Within ωB97M-V//PBE0-D3(BJ), the gas-phase reaction [Al(nPr)3]2 → 2 Al(nPr)3 is found to have a reaction enthalpy for dissociation at 298 K of 83.0 kJ/mol, a ΔrG (298 K, 1 bar) of 26 kJ/mol, a ΔrG (500 K, 1 bar) of -14 kJ/mol and a ΔrG (700 K, 1 bar) of -53 kJ/mol.
Within r2SCAN-D4//PBE0-D3(BJ), the gas-phase reaction [Cu(Me-amd)]2 → 2 Cu(Me-amd) (Me-amd: N,N'-dimethylacetamidinato) (remark: not checked against measurements) is found to have a reaction enthalpy for dissociation at 298 K of 461.8 kJ/mol.
Within PBE0-D3(BJ), the gas-phase reaction [BiCl3]2 → 2 BiCl3 (remark: not checked against measurements) is found to have a reaction enthalpy for dissociation at 298 K of 47.9 kJ/mol and a reaction entropy change at 298 K, 1 bar of 154 J/(mol K).
the gas-phase reaction [ZnCl(OtBu)]2 → 2 ZnCl(OtBu) was studied in ωB97M-V//PBE0-D3(BJ) (remark: not checked against measurements), where its reaction enthalpy for dissociation at 298 K equals 199.6 kJ/mol, its ΔrG (298 K, 1 bar) equals 145 kJ/mol, its ΔrG (500 K, 1 bar) equals 104 kJ/mol and its ΔrG (700 K, 1 bar) equals 64 kJ/mol.
Within r2SCAN-D4//PBE0-D3(BJ), the gas-phase reaction [CoI2]2 → 2 CoI2 (remark: not checked against measurements; a ground state's spin is unsure; spin-orbit coupling is treated only roughly) is found to have a reaction enthalpy for dissociation at 298 K of 136.4 kJ/mol.
the gas-phase reaction [InMe2(OMe)]2 → 2 InMe2(OMe) was studied in r2SCAN-D4//PBE0-D3(BJ) (remark: not checked against measurements), where its reaction enthalpy for dissociation at 298 K equals 203.6 kJ/mol.
Within r2SCAN-D4//PBE0-D3(BJ), the gas-phase reaction [ZnMe(OEt)]2 → 2 ZnMe(OEt) (remark: not checked against measurements) is found to have a reaction enthalpy for dissociation at 298 K of 149.3 kJ/mol.
Within CCSD(T)//PBE0-D3(BJ), the gas-phase reaction [GaH2(vinyl)]2 → 2 GaH2(vinyl) (remark: not checked against measurements) is found to have a reaction enthalpy for dissociation at 298 K of 91.7 kJ/mol.
the gas-phase reaction [Cu(OH)]2 → 2 Cu(OH) was studied in CCSD(T)//PBE0-D3(BJ) (remark: not checked against measurements; a large T1 diagnostic), where its reaction enthalpy for dissociation at 298 K equals 218.5 kJ/mol.
Within PBE0-D3(BJ), the gas-phase reaction [ZnMe(NEt2)]2 → 2 ZnMe(NEt2) (remark: not checked against measurements) is found to have a reaction enthalpy for dissociation at 298 K of 114.1 kJ/mol and a reaction entropy change at 298 K, 1 bar of 192 J/(mol K).
Within PBE0-D3(BJ), the gas-phase reaction [Zn(OtBu)2]2 → 2 Zn(OtBu)2 (remark: not checked against measurements) is found to have a reaction enthalpy for dissociation at 298 K of 171.2 kJ/mol and a reaction entropy change at 298 K, 1 bar of 215 J/(mol K).
the gas-phase reaction Ta2Cl10 → 2 TaCl5 was studied in RPBE//PBE0-D3(BJ) (remark: not checked against measurements), where its reaction enthalpy for dissociation at 298 K equals -26.8 kJ/mol.